According to HSE06 + one-dimensional multiphonon theory, the H interstitial neighboring the H interstitial (H<sub>i</sub>–H<sub>i</sub>) in β-Si<sub>3</sub>N<sub>4</sub> (N↑ − N↓ equivalent to 0 μB at q = +2 and 1 μB at q = +1) (remark: one charge is never the lowest (negative U); the pair isn't bound at some charges; one vibration describes it poorly; such values missed their lab check badly, and real capture can be far faster) has a direct multiphonon capture cross-section at 300 K (hole capture at charge +1) of 2.7e-20 cm², a direct multiphonon capture cross-section at 150 K (hole capture at charge +1) of 1.7e-21 cm², a direct multiphonon capture cross-section at 450 K (hole capture at charge +1) of 1e-19 cm², a direct multiphonon capture coefficient at 300 K (hole capture at charge +1) of 3.1e-13 cm³/s and an activation energy of the capture cross-section near 300 K (hole capture at charge +1) of 0.09 eV.